Relaxed structures from a DFT study of the Ga vacancy at the Ga core of the 30° Shockley partial in GaP (F-43m)

They can include metastable forms and reference structures, such as a clean host or a free molecule. Learned potentials proposed many of the starting structures, and made any amorphous part.

The defect in the perfect supercell (Ga287P288, charge +2, net moment 1 μB), relaxed in r2SCAN:
575
Lattice="20.0321 -18.8864 0 20.0321 18.8864 0 0 0 15.4207" pbc="T T T"
P 20.031 -16.529 0
Ga 22.26 -15.738 -0.001
P 15.582 -13.384 -0.001
P 22.263 -13.377 -0.002
Ga 17.808 -12.593 -0.001
P 11.131 -10.234 0.001
P 17.809 -10.233 -0.001
Ga 13.357 -9.445 0
P 13.356 -7.085 0
Ga 8.905 -6.297 0.001
Ga 15.581 -6.297 -0.001
P 8.903 -3.936 0.001
P 15.58 -3.935 -0.001
P 35.583 -3.944 0.007
Ga 11.13 -3.151 0
Ga 4.457 -3.146 0.002
P 4.454 -0.785 0.001
P 11.128 -0.787 0
P 17.804 -0.786 0
P 37.83 -0.792 0.001
Ga 0.003 -0.001 0
Ga 6.681 0.002 0
Ga 13.354 -0.005 0.001
Ga 20.029 -0.001 -0.001
P 6.681 2.366 0
P 13.354 2.362 0.002
P 20.031 2.361 0.003
Ga 8.907 3.148 0
Ga 15.579 3.142 0.004
Ga 22.257 3.147 0.001
Ga 35.613 3.143 -0.001
P 8.906 5.52 0
P 15.582 5.514 0.009
P 22.259 5.508 0.005
P 28.938 5.503 0
Ga 11.133 6.284 0.001
Ga 17.816 6.283 0.009
Ga 24.486 6.295 0.002
Ga 31.163 6.293 0
P 17.819 8.649 0.014
P 11.127 8.688 0.006
P 24.486 8.656 0.005
Ga 20.049 9.44 0.01
Ga 26.714 9.441 0.002
P 20.029 11.802 0.01
P 26.71 11.802 0.003
Ga 22.265 12.594 0.005
P 22.259 14.953 0.003
Ga 17.819 15.739 0.003
Ga 13.377 9.243 0.062
Ga 15.751 12.63 0.067
Ga 18.923 -15.737 1.928
P 18.923 -13.378 1.926
P 25.599 -13.377 1.927
Ga 14.47 -12.594 1.926
Ga 21.149 -12.589 1.926
P 14.47 -10.234 1.927
P 21.151 -10.229 1.924
P 27.825 -10.229 1.925
Ga 10.019 -9.445 1.929
Ga 16.695 -9.445 1.926
Ga 23.376 -9.441 1.922
P 10.016 -7.085 1.929
P 16.696 -7.084 1.926
P 23.39 -7.08 1.914
P 30.085 -7.093 1.892
Ga 12.243 -6.298 1.928
Ga 18.92 -6.295 1.924
Ga 25.616 -6.29 1.907
P 32.297 -3.959 1.894
P 5.565 -3.935 1.93
P 12.241 -3.936 1.928
P 18.917 -3.934 1.926
P 25.595 -3.933 1.915
Ga 14.466 -3.15 1.927
Ga 7.793 -3.149 1.929
Ga 21.14 -3.146 1.923
Ga 27.809 -3.138 1.92
Ga 34.51 -3.136 1.95
P 1.113 -0.786 1.929
P 7.79 -0.787 1.928
P 14.466 -0.787 1.928
P 21.142 -0.785 1.926
P 27.821 -0.785 1.916
P 34.502 -0.787 1.927
Ga 3.342 0.001 1.928
Ga 10.016 -0.003 1.928
Ga 16.691 -0.002 1.928
Ga 23.365 0.003 1.924
Ga 30.05 -0.02 1.907
Ga 36.73 0.004 1.932
P 30.054 2.342 1.915
P 3.34 2.362 1.927
P 10.015 2.362 1.928
P 16.692 2.363 1.932
P 23.369 2.363 1.928
P 36.728 2.36 1.927
Ga 5.566 3.147 1.928
Ga 12.24 3.14 1.929
Ga 18.92 3.143 1.932
Ga 32.275 3.143 1.923
Ga 25.594 3.15 1.925
P 12.241 5.512 1.933
P 18.922 5.506 1.938
P 25.597 5.509 1.929
P 32.276 5.502 1.925
Ga 7.789 6.293 1.932
Ga 14.472 6.263 1.945
Ga 21.15 6.293 1.934
Ga 27.825 6.293 1.927
P 21.149 8.655 1.939
P 27.824 8.654 1.93
Ga 16.732 9.419 1.95
Ga 23.378 9.443 1.934
P 23.369 11.804 1.934
Ga 18.952 12.598 1.946
Ga 25.6 12.591 1.931
P 18.917 14.952 1.934
Ga 21.153 15.743 1.93
P 14.498 8.652 1.992
Ga 10.011 9.433 1.95
P 16.709 11.78 1.992
Ga 32.27 -6.286 2.057
P 20.039 -7.081 3.848
P 26.722 -7.084 3.836
Ga 22.264 -6.293 3.842
Ga 28.941 -6.287 3.841
P 22.256 -3.934 3.848
P 28.936 -3.934 3.835
Ga 31.156 -3.153 3.842
Ga 24.477 -3.144 3.845
P 24.482 -0.785 3.848
P 31.168 -0.796 3.837
Ga 26.704 0.005 3.845
P 26.709 2.362 3.85
Ga 28.937 3.141 3.844
P 20.035 -16.524 3.855
Ga 22.261 -15.737 3.855
P 15.584 -13.378 3.854
P 22.26 -13.377 3.854
Ga 17.81 -12.59 3.854
Ga 24.484 -12.591 3.854
P 11.131 -10.234 3.855
P 17.811 -10.23 3.853
P 24.486 -10.229 3.851
Ga 13.357 -9.445 3.855
Ga 20.035 -9.442 3.851
Ga 26.707 -9.445 3.853
P 13.356 -7.084 3.855
Ga 8.904 -6.298 3.857
Ga 15.582 -6.297 3.854
P 8.902 -3.937 3.856
P 15.579 -3.935 3.855
P 35.621 -3.93 3.866
Ga 11.129 -3.151 3.855
Ga 4.455 -3.147 3.857
Ga 17.803 -3.147 3.854
P 4.451 -0.787 3.856
P 11.127 -0.788 3.856
P 17.803 -0.784 3.857
P 37.842 -0.783 3.858
Ga 0.007 0.005 3.858
Ga 6.678 -0.003 3.856
Ga 13.353 -0.004 3.856
Ga 20.028 0 3.855
Ga 33.389 0.005 3.854
P 6.676 2.359 3.855
P 13.353 2.361 3.858
P 20.03 2.362 3.86
P 33.389 2.36 3.852
Ga 8.901 3.141 3.857
Ga 15.579 3.139 3.863
Ga 22.256 3.149 3.857
Ga 35.616 3.15 3.855
P 8.901 5.505 3.857
P 15.585 5.506 3.876
P 22.258 5.51 3.862
P 28.939 5.501 3.851
Ga 11.124 6.282 3.865
Ga 17.814 6.286 3.869
Ga 24.485 6.296 3.858
Ga 31.164 6.293 3.853
P 11.127 8.648 3.866
P 17.817 8.649 3.883
P 24.484 8.657 3.862
Ga 13.346 9.422 3.905
Ga 20.045 9.44 3.87
Ga 26.713 9.441 3.858
P 13.39 11.781 3.898
P 20.037 11.801 3.877
P 26.707 11.802 3.86
Ga 15.6 12.607 3.905
Ga 22.267 12.594 3.864
P 22.258 14.952 3.859
Ga 17.818 15.748 3.865
Ga 18.923 -15.735 5.783
P 18.922 -13.377 5.782
P 25.596 -13.379 5.782
Ga 14.471 -12.59 5.782
Ga 21.147 -12.59 5.782
P 14.472 -10.231 5.782
P 21.147 -10.229 5.78
P 27.819 -10.233 5.78
Ga 10.019 -9.446 5.784
Ga 16.697 -9.443 5.781
Ga 23.37 -9.443 5.778
Ga 30.037 -9.447 5.787
P 10.016 -7.085 5.785
P 16.698 -7.083 5.781
P 23.374 -7.082 5.771
P 30.049 -7.085 5.764
Ga 12.243 -6.298 5.783
Ga 18.924 -6.295 5.778
Ga 25.594 -6.291 5.765
Ga 32.261 -6.285 5.808
P 5.563 -3.936 5.785
P 12.241 -3.936 5.783
P 18.918 -3.933 5.78
P 25.594 -3.933 5.769
P 32.278 -3.933 5.764
Ga 7.791 -3.151 5.784
Ga 14.466 -3.15 5.782
Ga 21.14 -3.147 5.777
Ga 27.812 -3.14 5.765
Ga 34.502 -3.135 5.787
P 1.115 -0.785 5.785
P 7.789 -0.789 5.784
P 14.466 -0.787 5.784
P 21.143 -0.786 5.781
P 27.821 -0.784 5.769
P 34.503 -0.782 5.781
Ga 3.343 0.001 5.784
Ga 10.015 -0.005 5.784
Ga 16.69 0 5.786
Ga 23.367 0.002 5.777
Ga 30.044 0.002 5.766
Ga 36.73 0.007 5.784
P 3.34 2.361 5.783
P 10.014 2.358 5.784
P 16.69 2.366 5.794
P 23.37 2.362 5.782
P 30.051 2.359 5.773
P 36.729 2.364 5.782
Ga 5.565 3.145 5.783
Ga 12.239 3.14 5.787
Ga 18.918 3.146 5.79
Ga 25.595 3.151 5.778
Ga 32.276 3.15 5.779
P 12.241 5.504 5.789
P 18.919 5.508 5.798
P 25.598 5.509 5.784
P 32.277 5.508 5.781
Ga 7.786 6.29 5.784
Ga 14.465 6.286 5.802
Ga 21.147 6.295 5.792
Ga 27.826 6.291 5.781
P 14.473 8.65 5.816
P 21.146 8.656 5.799
P 27.825 8.652 5.785
Ga 16.698 9.441 5.805
Ga 23.375 9.443 5.791
P 16.702 11.802 5.818
P 23.366 11.804 5.795
Ga 18.928 12.597 5.804
Ga 25.597 12.59 5.789
P 18.924 14.954 5.79
Ga 21.152 15.743 5.788
P 20.034 -16.524 7.711
Ga 22.26 -15.738 7.71
P 15.584 -13.377 7.71
P 22.259 -13.378 7.71
Ga 17.81 -12.589 7.71
Ga 24.482 -12.592 7.709
P 11.132 -10.233 7.711
P 17.811 -10.229 7.71
P 24.482 -10.231 7.707
Ga 13.358 -9.445 7.71
Ga 20.035 -9.442 7.709
Ga 26.701 -9.444 7.703
P 13.357 -7.084 7.71
P 20.037 -7.082 7.707
P 26.701 -7.082 7.694
Ga 8.904 -6.298 7.713
Ga 15.584 -6.297 7.709
Ga 22.261 -6.294 7.703
Ga 28.912 -6.284 7.674
P 8.902 -3.937 7.712
P 15.58 -3.935 7.71
P 22.254 -3.934 7.703
P 28.927 -3.928 7.689
P 35.615 -3.93 7.71
Ga 11.129 -3.151 7.711
Ga 4.455 -3.148 7.714
Ga 17.804 -3.148 7.709
Ga 24.474 -3.143 7.696
Ga 31.144 -3.128 7.675
P 4.451 -0.788 7.712
P 11.128 -0.788 7.712
P 17.804 -0.785 7.713
P 24.481 -0.785 7.703
P 31.16 -0.778 7.695
P 37.841 -0.783 7.711
Ga 0.005 0.004 7.711
Ga 6.678 -0.003 7.712
Ga 13.353 -0.004 7.712
Ga 20.03 -0.001 7.71
Ga 26.703 0.008 7.697
Ga 33.386 0.01 7.704
P 6.676 2.359 7.711
P 13.353 2.361 7.714
P 20.031 2.361 7.715
P 26.709 2.364 7.705
P 33.389 2.364 7.708
Ga 8.901 3.142 7.711
Ga 22.257 3.147 7.711
Ga 28.937 3.144 7.705
Ga 15.575 3.151 7.723
Ga 35.616 3.152 7.709
P 8.9 5.506 7.71
P 15.575 5.52 7.734
P 22.259 5.509 7.717
P 28.939 5.504 7.709
Ga 11.122 6.288 7.712
Ga 17.805 6.295 7.725
Ga 24.486 6.295 7.713
Ga 31.165 6.293 7.71
P 11.126 8.653 7.709
P 17.802 8.66 7.734
P 24.485 8.656 7.717
Ga 13.344 9.444 7.731
Ga 20.033 9.445 7.726
Ga 26.714 9.44 7.713
P 13.355 11.805 7.731
P 20.02 11.805 7.736
P 26.708 11.801 7.715
Ga 15.577 12.602 7.732
Ga 22.254 12.593 7.724
P 22.258 14.952 7.715
Ga 17.812 15.748 7.713
Ga 18.923 -15.736 9.638
P 18.923 -13.377 9.638
P 25.595 -13.379 9.637
Ga 14.471 -12.592 9.638
Ga 21.148 -12.59 9.638
P 14.471 -10.232 9.639
P 21.149 -10.229 9.637
P 27.816 -10.231 9.631
Ga 10.02 -9.446 9.639
Ga 16.696 -9.444 9.638
Ga 23.373 -9.442 9.636
Ga 30.031 -9.444 9.62
P 10.018 -7.085 9.639
P 16.697 -7.083 9.637
P 23.375 -7.081 9.634
P 30.027 -7.082 9.597
Ga 12.244 -6.298 9.638
Ga 18.922 -6.295 9.635
Ga 25.595 -6.289 9.625
Ga 32.22 -6.257 9.607
P 5.564 -3.936 9.641
P 12.242 -3.936 9.639
P 18.918 -3.934 9.636
P 25.586 -3.931 9.624
P 32.267 -3.914 9.598
Ga 14.467 -3.15 9.638
Ga 7.792 -3.15 9.64
Ga 21.141 -3.147 9.633
Ga 27.797 -3.129 9.604
Ga 34.497 -3.131 9.622
P 1.112 -0.786 9.64
P 7.79 -0.788 9.639
P 14.466 -0.787 9.639
P 21.143 -0.787 9.636
P 27.816 -0.777 9.625
P 34.5 -0.78 9.632
Ga 3.341 0 9.639
Ga 10.016 -0.003 9.639
Ga 16.691 0 9.641
Ga 23.367 0.002 9.632
Ga 30.043 -0.001 9.626
Ga 36.729 0.007 9.635
P 3.339 2.361 9.639
P 10.015 2.361 9.639
P 16.691 2.366 9.646
P 23.371 2.361 9.637
P 30.05 2.356 9.635
P 36.728 2.363 9.637
Ga 5.564 3.146 9.637
Ga 12.24 3.143 9.64
Ga 18.919 3.147 9.643
Ga 25.596 3.149 9.634
Ga 32.275 3.146 9.637
P 12.239 5.51 9.64
P 18.919 5.51 9.648
P 25.598 5.508 9.639
P 32.277 5.505 9.639
Ga 7.785 6.291 9.634
Ga 21.148 6.294 9.645
Ga 27.826 6.292 9.638
P 21.145 8.656 9.649
P 27.826 8.652 9.64
Ga 23.374 9.443 9.645
P 23.366 11.803 9.648
Ga 25.597 12.59 9.643
P 18.917 14.954 9.641
Ga 21.149 15.742 9.641
Ga 14.455 6.312 9.66
P 14.452 8.693 9.677
Ga 16.688 9.448 9.658
P 16.654 11.808 9.679
Ga 18.9 12.598 9.662
Ga 28.924 -6.258 11.498
P 28.907 -3.914 11.535
Ga 31.123 -3.15 11.499
P 20.034 -16.525 11.566
Ga 22.261 -15.737 11.566
P 15.583 -13.382 11.566
P 22.262 -13.376 11.566
Ga 17.808 -12.592 11.566
Ga 24.487 -12.589 11.565
P 11.132 -10.233 11.567
P 17.809 -10.232 11.566
P 24.491 -10.227 11.565
Ga 13.358 -9.445 11.566
Ga 20.034 -9.443 11.565
Ga 26.712 -9.438 11.558
P 13.357 -7.084 11.566
P 20.036 -7.083 11.564
P 26.719 -7.078 11.559
Ga 8.906 -6.298 11.567
Ga 15.582 -6.297 11.565
Ga 22.26 -6.294 11.561
P 8.904 -3.936 11.567
P 15.58 -3.935 11.565
P 22.255 -3.934 11.561
P 35.612 -3.924 11.553
Ga 11.13 -3.15 11.566
Ga 4.455 -3.147 11.568
Ga 17.804 -3.148 11.564
Ga 24.474 -3.142 11.555
P 4.452 -0.787 11.567
P 11.129 -0.787 11.566
P 17.805 -0.786 11.566
P 24.48 -0.784 11.56
P 31.161 -0.797 11.56
P 37.837 -0.785 11.564
Ga 0.004 0.004 11.566
Ga 6.679 -0.001 11.567
Ga 13.354 -0.003 11.567
Ga 20.03 -0.001 11.564
Ga 26.701 0.006 11.556
Ga 33.384 -0.004 11.559
P 6.677 2.362 11.566
P 13.353 2.363 11.568
P 20.032 2.361 11.568
P 26.709 2.363 11.562
P 33.388 2.353 11.566
Ga 8.901 3.145 11.566
Ga 15.577 3.149 11.573
Ga 22.258 3.147 11.566
Ga 28.936 3.145 11.563
Ga 35.614 3.145 11.565
P 8.901 5.511 11.563
P 15.579 5.522 11.577
P 22.26 5.508 11.57
P 28.938 5.504 11.566
Ga 11.123 6.284 11.562
Ga 17.811 6.293 11.577
Ga 24.487 6.295 11.568
Ga 31.164 6.293 11.566
P 11.119 8.655 11.551
P 17.805 8.658 11.579
P 24.486 8.655 11.57
Ga 20.037 9.441 11.577
Ga 26.714 9.441 11.568
Ga 13.312 9.471 11.599
P 20.018 11.802 11.58
P 26.71 11.802 11.569
P 13.244 11.883 11.614
Ga 15.542 12.622 11.602
Ga 22.256 12.594 11.576
P 22.256 14.952 11.569
Ga 17.817 15.749 11.564
P 30.143 -7.003 13.415
P 32.232 -4.051 13.417
Ga 18.916 -15.747 13.493
P 18.919 -13.385 13.493
P 25.611 -13.362 13.492
Ga 14.47 -12.593 13.493
Ga 21.145 -12.594 13.493
P 14.47 -10.233 13.493
P 21.148 -10.232 13.492
P 27.853 -10.192 13.49
Ga 10.019 -9.445 13.494
Ga 16.695 -9.445 13.493
Ga 23.372 -9.443 13.49
P 10.017 -7.085 13.495
P 16.696 -7.084 13.492
P 23.379 -7.082 13.489
Ga 12.244 -6.298 13.493
Ga 18.92 -6.296 13.491
Ga 25.599 -6.288 13.483
P 32.291 -6.308 13.526
P 5.565 -3.935 13.495
P 12.242 -3.936 13.493
P 18.918 -3.934 13.491
P 25.589 -3.931 13.483
Ga 14.467 -3.15 13.493
Ga 34.488 -3.192 13.473
Ga 7.793 -3.149 13.494
Ga 21.141 -3.147 13.489
Ga 27.803 -3.134 13.474
P 1.114 -0.785 13.494
P 7.791 -0.786 13.494
P 14.467 -0.787 13.494
P 21.143 -0.786 13.492
P 27.817 -0.782 13.484
P 34.475 -0.828 13.491
Ga 3.345 0.004 13.494
Ga 10.017 -0.003 13.494
Ga 16.691 -0.002 13.494
Ga 23.366 0.002 13.489
Ga 30.043 -0.006 13.483
Ga 36.714 -0.02 13.491
P 36.718 2.343 13.493
P 3.345 2.367 13.493
P 10.016 2.363 13.493
P 16.693 2.364 13.497
P 23.37 2.362 13.493
P 30.051 2.352 13.49
Ga 12.241 3.141 13.496
Ga 18.92 3.143 13.496
Ga 25.595 3.15 13.491
Ga 32.275 3.145 13.492
Ga 5.572 3.156 13.493
P 12.24 5.514 13.493
P 18.922 5.507 13.5
P 25.598 5.508 13.495
P 32.276 5.503 13.493
Ga 7.805 6.315 13.489
Ga 14.462 6.288 13.506
Ga 21.151 6.292 13.499
Ga 27.825 6.293 13.493
P 14.469 8.694 13.508
P 21.149 8.655 13.501
P 27.825 8.653 13.495
Ga 16.715 9.431 13.514
Ga 23.378 9.443 13.498
Ga 10.054 9.471 13.47
P 16.655 11.794 13.514
P 23.369 11.803 13.499
Ga 18.923 12.6 13.509
Ga 25.6 12.591 13.496
P 18.915 14.953 13.495
Ga 21.153 15.743 13.497
Ga 24.488 -12.588 15.419
P 24.495 -10.225 15.416
Ga 20.034 -9.443 15.419
Ga 26.717 -9.438 15.417
P 20.037 -7.082 15.418
P 26.754 -7.078 15.393
Ga 22.26 -6.294 15.415
Ga 28.976 -6.268 15.397
P 22.255 -3.934 15.416
P 28.923 -3.926 15.404
Ga 31.149 -3.195 15.397
Ga 17.804 -3.148 15.419
Ga 24.475 -3.142 15.413
P 24.479 -0.784 15.416
P 31.173 -0.83 15.393
Ga 26.701 0.005 15.413
Ga 33.386 -0.009 15.417
P 33.387 2.349 15.417
P 26.708 2.362 15.418
Ga 28.935 3.144 15.416
